Computed values

As₂SSe₂, sheet by HSEsol (remark: doubtful: it includes the strain energy of another functional's geometry) → mixing energy relative to isostructural As₂Se₃ and As₂S₃ sheets -4.620 meV per atom